{"formula": "W₃Mo₃RhPt", "sg": "P4̄m2", "xc": "rMS-RPBEl", "electronic DOS in a window of about ±0.4 eV centered on the Fermi energy [states/eV per atom]": 0.904}
{"formula": "W₄Mn₃Cr₅Ge₂Si₂", "sg": "Fmm2", "xc": "r2SCAN meta-GGA", "mean interatomic distance between chromium and its 14 nearest neighbouring atoms [angstrom]": 2.762}